compound & symmetry & functional & absolute value of eQV_zz/h at the antimony nucleus [MHz] & highest Sb NQR frequency [MHz] \\
\hline
monoclinic F6 Ga1 Sb1 & C2/m & DFT-r2SCAN & 13.3 & 4.00 \\